With r²SCAN+rVV10, we obtain for a (11-20) slab of Tb6FeSb2 [P-62m, hexagonal] (terminated by 2 Tb over FeSb2) a work function of 3.14 eV.

Calculations on the (101) surface of EuPd2Si2 [I4/mmm] (ending in Eu over Pd) with r2SCAN meta-GGA yield a work function of 2.05 eV.

With r2SCAN meta-GGA, we obtain for a (100) slab of InP4N7 [Pmn21, orthorhombic] (terminated by InN over P) a work function of 4.65 eV.

Calculations on a (0001) slab of LaMgPd [P-62m, hexagonal] (terminated by La3Pd over Mg3Pd2) with r2SCAN meta-GGA yield a work function of 2.80 eV.

Calculations on the (010) surface of Ba9Nb10O30 [P-1] (ending in NbO2 over BaO, NbO2, BaO, NbO2, BaO, NbO2, BaO, NbO2, BaO, NbO2, BaO, NbO2 and BaO) with r2SCAN meta-GGA yield a work function of 2.80 eV.

With r2SCAN meta-GGA, we obtain for a (10-10) slab of YbAgSi [P-62m, hexagonal] (terminated by a half layer of Ag over YbAgSi) a work function of 3.88 eV.

Calculations on a (110) slab of DyZn12 [I4/mmm, tetragonal] (terminated by 2 Zn over 2 Zn and 2 Zn) with r2SCAN meta-GGA yield a work function of 4.64 eV.

Calculations on a (001) slab of LaZn4 [Cmcm, orthorhombic] (terminated by a half layer of Zn over LaZn2) with r2SCAN meta-GGA yield a work function of 3.78 eV.

With r2SCAN meta-GGA, we obtain for a (100) slab of SmPt4In [F-43m, cubic] (terminated by a half layer of Sm over 2 Pt) a work function of 3.57 eV.

Calculations on a (001) slab of tetragonal Ru2Sn3 (terminated by a half layer of RuSn2 over Ru) with r2SCAN meta-GGA yield a work function of 4.49 eV.

With r2SCAN meta-GGA, we obtain for a (112) slab of Hf2Pt2InSb [I-42d, tetragonal] (terminated by InSb over 2 Pt) a work function of 4.53 eV.

With r2SCAN meta-GGA, we obtain for a (010) slab of IrGe2 [C2/m, monoclinic] (terminated by a half layer of IrGe2 over IrGe2) a work function of 4.65 eV.

With r2SCAN meta-GGA, we obtain for a (10-10) slab of Zr5AgSn3 [P63/mcm, hexagonal] (terminated by Sn over Zr) a work function of 4.19 eV.

Calculations on a (20-1) slab of NbSb2 [C2/m, monoclinic] (terminated by Sb over Sb and Nb) with r2SCAN meta-GGA yield a work function of 4.79 eV.

With r2SCAN meta-GGA, we obtain for a (0001) slab of La3IrAl3Si2 [P-62m, hexagonal] (terminated by Al3Si2 over La3Ir) a work function of 4.83 eV.

With r2SCAN meta-GGA, we obtain for a (114) slab of Ba3Au4Ga4 [Immm, orthorhombic] (terminated by Au over Au and BaGa) a work function of 2.92 eV.

Calculations on a (10-10) slab of Li4Ba [P63/mmc, hexagonal] (terminated by 2 Ba over 4 Li) with r2SCAN meta-GGA yield a work function of 2.18 eV.

With r2SCAN meta-GGA, we obtain for the (100) surface of ZrFe2Zn20 [Fd-3m] (ending in Zn (out of Fe2Zn2) over 4 Zn) a work function of 4.35 eV.

Calculations on the (101) surface of HfZr4C5 [I4/mmm] (ending in half a plane of C over Zr, C, Zr, C, Zr, C and Hf) with r2SCAN meta-GGA yield a work function of 3.54 eV.

Calculations on a (100) slab of CsCl-type CoAl (terminated by Al over Co) with r2SCAN meta-GGA yield a work function of 3.93 eV.

With r²SCAN+rVV10, we obtain for a (100) slab of La4B2CI5 [C2/m, monoclinic] (terminated by 2 I over LaI2) a work function of 3.16 eV.

Calculations on the (10-10) surface of Cr3N2 [R-3c] (ending in half a plane of Cr3N2 over Cr3N2) with r2SCAN meta-GGA yield a work function of 3.78 eV.

Calculations on a (110) slab of Mo2Si [I4/mcm, tetragonal] (terminated by Mo over 2 Si) with r2SCAN meta-GGA yield a work function of 4.13 eV.

With r2SCAN meta-GGA, we obtain for a (10-10) slab of ThRhSn [P-62m, hexagonal] (terminated by a half layer of ThRhSn over Sn) a work function of 3.84 eV.